According to HSE06, F on O's site in monoclinic ZrO2 [P21/c] (charge 0, spin 1/2, on the O site with 3 Zr at a mean 2.09 Å, about C1 symmetry, nucleus: Zr with 7 O at 2.03 to 2.29 Å, 3.95 Å from the atom with the most spin) (remark: hardly checked against measurements for such a metal; much of the isotropic part may be the PAW potential's error; the isotropic part is numerically unsure by about 3 MHz; the orbital term is left out, and may be large; the isotropic part lacks core polarization) has a principal ⁹¹Zr hyperfine value (smallest in size) of 4.78 MHz, a principal ⁹¹Zr hyperfine value (middle in size) of 5.60 MHz and a principal ⁹¹Zr hyperfine value (largest in size) of 7.66 MHz.